compound & functional & I-H distance in the transition state (breaking bond) [Å] & H-Cl distance in the transition state (forming bond) [Å] & magnitude of the transition state's imaginary frequency (rigid slab) [cm-1] & net Bader charge on the adsorbate in the transition state [e] & zero-point correction to the forward barrier [eV] \\
\hline
Cl* + HI* → I* + HCl* on Rh(111) & rev-vdW-DF2 & 1.83 & 1.76 & 297 & -0.19 & -0.06 \\